Calculated properties

amorphous ternary oxide containing indium and zinc in a mole ratio of 1 to 1, O atom (bonded to 2 In and 1 Zn; 3.77 Å from the defect) at an O vacancy (charge 0; the missing O was bonded to 4 In; nearest metals In at 1.9 Å, In at 2.1 Å, In at 2.2 Å, In at 2.4 Å and Zn at 3.5 Å) by HSE06 on r2SCAN geometries (remark: such values missed their lab check; a learned potential made the glass; it may ionize in a larger cell) => quadrupole coupling C_Q of ¹⁷O -3.50 MHz
amorphous InGaZnO₄ quenched at 3 K/ps, O atom (bonded to 2 In and 2 Ga; 3.59 Å from the defect) at interstitial H (charge -1; as H on metal; nearest metals Ga at 1.7 Å, Zn at 1.9 Å, Ga at 2.4 Å, Ga at 2.6 Å and Ga at 3.2 Å) by HSE06 on r2SCAN geometries (remark: such values missed their lab check; a learned potential made the glass; usually not the lowest form at this charge) => quadrupole coupling C_Q of ¹⁷O -3.75 MHz
a-In–Ga–Zn–O with cation ratio In:Ga:Zn = 3:2:1, O atom (bonded to 3 In and 1 Ga; 3.71 Å from the defect) at interstitial H (charge -1; as a hydroxyl; nearest metals Zn at 2.6 Å, Ga at 2.6 Å, In at 2.8 Å, Ga at 2.9 Å and Zn at 3.3 Å) by r²SCAN (remark: such values missed their lab check; a learned potential made the glass; metals trap two of the electrons, and in HSE06 such forms are almost never as stable as charge +1; includes a lasting rearrangement of the glass) => quadrupole coupling C_Q of ¹⁷O -1.52 MHz, field-gradient asymmetry η 0.77
amorphous In₂O₃, O atom (bonded to 3 In; 3.36 Å from the defect) at an O vacancy (charge 0; the missing O was bonded to 3 In; nearest metals In at 1.8 Å, In at 1.8 Å, In at 2.5 Å, In at 3.4 Å and In at 3.7 Å) by r²SCAN (remark: such values missed their lab check; a learned potential made the glass) => quadrupole coupling C_Q of ¹⁷O 4.59 MHz, field-gradient asymmetry η 0.67
a-In–Ga–Zn–O with cation ratio In:Ga:Zn = 2:1:1, O atom (bonded to 2 In and 1 Ga; 3.42 Å from the defect) at interstitial H (charge -1; as H on metal; nearest metals Zn at 1.5 Å, Ga at 2.1 Å, In at 2.6 Å, In at 3.2 Å and Ga at 3.5 Å) by HSE06 on r2SCAN geometries (remark: such values missed their lab check; a learned potential made the glass; usually not the lowest form at this charge) => quadrupole coupling C_Q of ¹⁷O 5.03 MHz
amorphous In-Ga oxide (In:Ga = 2:1), O atom (bonded to 3 In and 1 Ga; 3.04 Å from the defect) at interstitial H (charge -1; as H on metal; nearest metals In at 1.8 Å, In at 2.2 Å, In at 2.5 Å, In at 3.0 Å and In at 3.2 Å) by r²SCAN (remark: such values missed their lab check; a learned potential made the glass; usually not the lowest form at this charge; includes a lasting rearrangement of the glass) => quadrupole coupling C_Q of ¹⁷O 3.02 MHz, field-gradient asymmetry η 0.33
amorphous In-Zn oxide (In:Zn = 1:3), O atom (bonded to 2 In and 1 Zn; 2.87 Å from the defect) at interstitial H (charge -1; as H on metal; nearest metals Zn at 1.6 Å, Zn at 1.7 Å, Zn at 2.6 Å, Zn at 2.6 Å and Zn at 2.8 Å) by r²SCAN (remark: such values missed their lab check; a learned potential made the glass; usually not the lowest form at this charge; includes a lasting rearrangement of the glass) => quadrupole coupling C_Q of ¹⁷O 5.40 MHz, field-gradient asymmetry η 0.28
a-In–Ga–Zn–O with cation ratio In:Ga:Zn = 10:1:1, O atom (bonded to 3 In and 1 Ga; 3.37 Å from the defect) at an O vacancy holding two H (charge +2; as one H on metal and a hydroxyl; the missing O was bonded to 4 In; nearest metals In at 2.1 Å, In at 2.2 Å, In at 2.3 Å, In at 2.3 Å and In at 3.4 Å) by HSE06 on r2SCAN geometries (remark: such values missed their lab check; a learned potential made the glass) => quadrupole coupling C_Q of ¹⁷O -2.45 MHz
amorphous Ga₂O₃, O atom (neighbours Ga at 1.83 Å (which has 4 O), Ga at 1.90 Å (4 O), Ga at 2.06 Å (5 O); 2.39 Å from the defect) at an O vacancy holding one H (charge +1; as H on metal; the missing O was bonded to 4 Ga; nearest metals Ga at 1.8 Å, Ga at 2.1 Å, Ga at 2.2 Å, Ga at 2.3 Å and Ga at 3.4 Å) by LAK on r2SCAN geometries (remark: such values missed their lab check; a learned potential made the glass) => quadrupole coupling C_Q of ¹⁷O 6.20 MHz, field-gradient asymmetry η 0.26
a-In–Ga–Zn–O with cation ratio In:Ga:Zn = 3:1:1, O atom (bonded to 4 In; 3.47 Å from the defect) at an O vacancy (charge 0; the missing O was bonded to 2 In and 1 Ga; nearest metals Ga at 1.6 Å, In at 1.9 Å, In at 2.6 Å, In at 3.5 Å and In at 3.7 Å) by LAK on r2SCAN geometries (remark: such values missed their lab check; a learned potential made the glass; it may ionize in a larger cell) => quadrupole coupling C_Q of ¹⁷O 2.33 MHz
a-In–Ga–Zn–O with cation ratio In:Ga:Zn = 1:2:1, O atom (bonded to 3 Ga; 3.84 Å from the defect) at interstitial H (charge -1; as a hydroxyl; nearest metals Ga at 2.3 Å, In at 2.4 Å, Ga at 2.6 Å, Zn at 2.6 Å and In at 2.6 Å) by HSE06 on r2SCAN geometries (remark: such values missed their lab check; a learned potential made the glass; metals trap two of the electrons, and in HSE06 such forms are almost never as stable as charge +1; includes a lasting rearrangement of the glass) => quadrupole coupling C_Q of ¹⁷O 4.55 MHz
amorphous ternary oxide containing indium and zinc in a mole ratio of 2 to 1, O atom (bonded to 4 In; 3.12 Å from the defect) at an O vacancy (charge +2; the missing O was bonded to 3 In and 1 Zn; nearest metals Zn at 1.9 Å, In at 2.3 Å, In at 2.6 Å, In at 2.7 Å and In at 3.2 Å) by HSE06 on r2SCAN geometries (remark: such values missed their lab check; a learned potential made the glass) => quadrupole coupling C_Q of ¹⁷O -1.79 MHz
a-In–Ga–Zn–O with cation ratio In:Ga:Zn = 3:1:2, O atom (bonded to 1 Ga and 3 Zn; 2.84 Å from the defect) at an O vacancy (charge 0; the missing O was bonded to 2 In, 1 Ga and 1 Zn; nearest metals Ga at 1.5 Å, In at 1.9 Å, Zn at 2.0 Å, In at 2.6 Å and Ga at 3.0 Å) by HSE06 on r2SCAN geometries (remark: such values missed their lab check; a learned potential made the glass) => quadrupole coupling C_Q of ¹⁷O -3.32 MHz
amorphous In-Ga-Zn oxide (In:Ga:Zn = 5:1:3), O atom (bonded to 3 In; 2.77 Å from the defect) at an O vacancy holding one H (charge +1; as H on metal; the missing O was bonded to 3 In and 1 Zn; nearest metals In at 2.0 Å, In at 2.2 Å, Zn at 2.2 Å, In at 2.7 Å and In at 3.5 Å) by LAK on r2SCAN geometries (remark: such values missed their lab check; a learned potential made the glass) => quadrupole coupling C_Q of ¹⁷O 4.68 MHz
amorphous ternary oxide containing gallium and zinc in a mole ratio of 1 to 2, O atom (bonded to 3 Ga at 1.87 to 1.96 Å), defect-free, quenched sample 1 by r²SCAN (remark: such values missed their lab check; a learned potential made the glass) => quadrupole coupling C_Q of ¹⁷O 6.02 MHz, field-gradient asymmetry η 0.35
a-In–Ga–Zn–O with cation ratio In:Ga:Zn = 1:1:4, O atom (of a hydroxyl; neighbours Ga at 1.99 Å (which has 5 O), Zn at 2.01 Å (4 O), Zn at 2.18 Å (5 O); H at 0.979 Å; 0.98 Å from the defect) at interstitial H (charge +1; as a hydroxyl; nearest metals Zn at 2.4 Å, Ga at 2.5 Å, Zn at 2.7 Å, Zn at 2.7 Å and Zn at 2.7 Å) by r²SCAN (remark: such values missed their lab check; a learned potential made the glass; includes a lasting rearrangement of the glass) => quadrupole coupling C_Q of ¹⁷O -6.16 MHz, field-gradient asymmetry η 0.10